At the r²SCAN+rVV10 level, a surface O atom (bonded to 2 Zn, and to Mo of the adsorbate; 0.1 Å above the adsorbate-free surface's top heavy atom; one of 2 alike) beside reacted MoO2Cl2 (split into ClMoO2 (on O and Zn) and Cl (on Zn)) on bare wurtzite ZnO(10-10) (coverage 0.75 per nm²) (remark: other products may be lower) shows an O-Zn bond length (min) of 1.98 Å, a longest O–Zn bond length of 1.99 Å and a length of the O-Mo bond to the adsorbed species of 1.94 Å.